[HSE06 ΔSCF on r²SCAN geometries] am-InGaZnO4, Ga atom (with a share of the trapped electrons; neighbours O at 1.84, 1.88 and 1.96 Å; nearest metal Zn at 2.66 Å; 1.52 Å from the defect) at an O vacancy (charge 0; the missing O was bonded to 1 In, 1 Ga and 2 Zn; nearest metals Ga at 1.5 Å, Zn at 1.7 Å, In at 2.3 Å, Zn at 2.6 Å and Zn at 3.3 Å) (remark: not checked against measurements; a learned potential made the glass): core-level Ga 2p binding-energy shift (relative to its element's mean in the defect-free film) = -0.77 eV